Within r2SCAN+U, BaFe$_2$TiO$_6$ (Cm, monoclinic) is found to have a J$_s$ of 0.37 T and a magnetic energy difference ΔE = E$_{other}$ − E$_{FM}$ (lowest-energy other order) of -201 meV per magnetic atom. Within r2SCAN+U+rVV10, Cu2CoSbO5 (P21/c) is found to have a J$_s$ of 0.22 T and a magnetic energy difference ΔE = E$_{other}$ − E$_{FM}$ (lowest-energy other order) of -26 meV per magnetic atom. LuVO$_3$ perovskite was studied in r2SCANh, where its J$_s$ equals 0.43 T and its magnetic energy difference ΔE = E$_{other}$ − E$_{FM}$ (lowest-energy other order) equals 4 meV per magnetic atom. Fe$_2$ScVO$_6$ (R3, rhombohedral) was studied in r2SCAN+U (remark: the magnetic order is undecided), where its J$_s$ equals 0.89 T. Within r2SCAN+rVV10, AgBi2Te4 (R3) (remark: the magnetic order is undecided) is found to have a J$_s$ of 0.00 T. Within DFT (r2SCAN), CuO (Cccm, orthorhombic) is found to have a J$_s$ of 0.00 T and a magnetic energy difference ΔE = E$_{other}$ − E$_{FM}$ (lowest-energy other order) of -80 meV per magnetic atom.